DFT results

| Compound | Symmetry | Case | Method | Result |
|---|---|---|---|---|
| MgB2C2 | Cmce | (111) surface, ending in B over C, B, C and BC, from the bulk band edges | HSE06 | conduction band minimum below the vacuum level 3.19 eV |
| PbFe2(AsO4)2(OH)2 | C2/m | (201) surface, ending in O over 2 O, from the bulk band edges | r²SCAN+U | conduction band minimum below the vacuum level 5.19 eV |
| Cu3 S1 Te3 V1 | R3m | Si replacing vanadium (Si_V), at the allowed chemical potentials that minimize its formation energy | r²SCAN with HSE06 band edges | midgap formation energy 0.94 eV |
| B2 Nb2 Ru1 (1 0 0) surface | P4/mnc | outermost layer a half layer of Ru, subsurface 2 B | r2SCAN | mean of the two principal surface stresses (tension positive) 4.9 N/m |